DFT (LDA) gives FeCoSi (010) (Pnma, orthorhombic) (3.7 Å film) a D(E) averaged from about 0.2 eV below to about 0.2 eV above E$_{F}$ of 1.093 states/eV per atom, a spin polarization ratio near the Fermi energy of -38.67 % and a maximum local spin moment of 2.308 μB.
HSE06+D3(BJ) predicts that TiHfTaSe6 (Cm) has a D(E) averaged from about 0.2 eV below to about 0.2 eV above E$_{F}$ of 0.287 states/eV per atom.
DFT (LDA) predicts that Cu$_{2}$Al (001) (Cmcm, orthorhombic) (6.4 Å film) has a D(E) averaged from about 0.2 eV below to about 0.2 eV above E$_{F}$ of 0.391 states/eV per atom.
DFT-HSE06 predicts that a film with its surfaces parallel to the (110) planes of MgY$_{2}$Ag (about 10 Å thick, with Cd for the outermost Ag) has a D(E) averaged from about 0.2 eV below to about 0.2 eV above E$_{F}$ of 0.669 states/eV per atom.
DFT-HSE06 predicts that ordered RuGe$_{0.5}$Sn$_{0.5}$ (P4/mmm, tetragonal) has a D(E) averaged from about 0.2 eV below to about 0.2 eV above E$_{F}$ of 0.158 states/eV per atom and a mean carrier speed at the Fermi energy of 8.175 10⁵ m/s.
DFT-HSE06 predicts that Ca$_{3}$YHf$_{2}$As$_{6}$ (010) (C2/m, monoclinic) (17.8 Å film) has a D(E) averaged from about 0.2 eV below to about 0.2 eV above E$_{F}$ of 0.268 states/eV per atom.
DFT-PBEsol gives ordered Hf$_{0.8}$Zr$_{0.2}$Fe (P4/mmm, tetragonal) a D(E) averaged from about 0.2 eV below to about 0.2 eV above E$_{F}$ of 0.495 states/eV per atom.
DFT-PBEsol predicts that the (100) surface of TaNbPd (P4/nmm) (4.9 Å film) has a D(E) averaged from about 0.2 eV below to about 0.2 eV above E$_{F}$ of 1.058 states/eV per atom.
r2SCAN+D3(BJ) gives the (10-10) surface of Zr2Ga (P63/mmc) (12.5 Å film) a D(E) averaged from about 0.2 eV below to about 0.2 eV above E$_{F}$ of 1.138 states/eV per atom.
DFT-r2SCAN predicts that Co$_{3}$AuSn$_{2}$ (10$\bar{1}$0) (P$\bar{3}$m1, trigonal) (7.5 Å film) has a D(E) averaged from about 0.2 eV below to about 0.2 eV above E$_{F}$ of 0.453 states/eV per atom, a spin polarization ratio near the Fermi energy of -19.93 % and a maximum local spin moment of 2.099 μB.
r2SCAN+SOC gives the (11-20) surface of AuCu2InSn4 (P-3m1) (10.8 Å film) a D(E) averaged from about 0.2 eV below to about 0.2 eV above E$_{F}$ of 0.407 states/eV per atom.
DFT-PBEsol predicts that AgCu$_{5}$ (Amm2, orthorhombic) has a D(E) averaged from about 0.2 eV below to about 0.2 eV above E$_{F}$ of 0.314 states/eV per atom, a Hill shear modulus of 45.38 GPa, a polycrystalline Young's modulus (Hill) of 124.0 GPa, a ν$_{VRH}$ of 0.366, a longitudinal acoustic velocity (polycrystalline average) of 4.740 km/s and a polycrystalline shear wave velocity of 2.177 km/s.
MS-B86bl gives Zr3Rh2AuAl3 (P-62m) a D(E) averaged from about 0.2 eV below to about 0.2 eV above E$_{F}$ of 0.364 states/eV per atom.
DFT-PBEsol predicts that La$_{2}$Pd$_{2}$Te (100) (P4/mbm, tetragonal) (11.7 Å film) has a D(E) averaged from about 0.2 eV below to about 0.2 eV above E$_{F}$ of 0.473 states/eV per atom.
DFT-r2SCAN predicts that RuRh$_{2}$NiAl$_{4}$ (110) (P4mm, tetragonal) (8.4 Å film) has a D(E) averaged from about 0.2 eV below to about 0.2 eV above E$_{F}$ of 0.404 states/eV per atom.
HSE03 predicts that TaNbGe (001) (Pnma, orthorhombic) (16.9 Å film) has a D(E) averaged from about 0.2 eV below to about 0.2 eV above E$_{F}$ of 0.409 states/eV per atom.
TM predicts that a film with its surfaces parallel to the (110) planes of Sr$_{2}$Sn$_{2}$Bi (about 9 Å thick (on the ordered crystal's own axes), with In for the outermost Sn) has a D(E) averaged from about 0.2 eV below to about 0.2 eV above E$_{F}$ of 0.594 states/eV per atom.
DFT (LDA) predicts that CsGaP (Immm, orthorhombic) has a D(E) averaged from about 0.2 eV below to about 0.2 eV above E$_{F}$ of 0.281 states/eV per atom.
DFT-PBEsol predicts that UPS (P4/nmm) has a D(E) averaged from about 0.2 eV below to about 0.2 eV above E$_{F}$ of 1.616 states/eV per atom, a spin polarization ratio near the Fermi energy of 69.84 % and a maximum local spin moment of 1.618 μB. Experiment gives it an ordered moment of 1.6 μB (ZrSiS type, for U).
DFT-HSE06 predicts that the (100) surface of IrRhCo2 (I-4m2) (5.4 Å film) has a D(E) averaged from about 0.2 eV below to about 0.2 eV above E$_{F}$ of 0.382 states/eV per atom, a spin polarization ratio near the Fermi energy of -0.60 % and a maximum local spin moment of 2.275 μB.
DFT-r2SCAN predicts that MgFe$_{6}$Ge$_{4}$ (10$\bar{1}$1) (R$\bar{3}$m, rhombohedral) (4.2 Å film) has a D(E) averaged from about 0.2 eV below to about 0.2 eV above E$_{F}$ of 0.569 states/eV per atom, a spin polarization ratio near the Fermi energy of -46.64 % and a maximum local spin moment of 2.974 μB.
DFT-PBEsol gives PdGa3 (Cmcm) a D(E) averaged from about 0.2 eV below to about 0.2 eV above E$_{F}$ of 0.247 states/eV per atom.
TM predicts that Hf$_{2}$RhAu$_{3}$ (P4mm, tetragonal) has a D(E) averaged from about 0.2 eV below to about 0.2 eV above E$_{F}$ of 0.466 states/eV per atom.
HSE12s predicts that the (10-10) surface of Sc4RhPt2Zn (R-3m) (5.3 Å film) has a D(E) averaged from about 0.2 eV below to about 0.2 eV above E$_{F}$ of 0.626 states/eV per atom.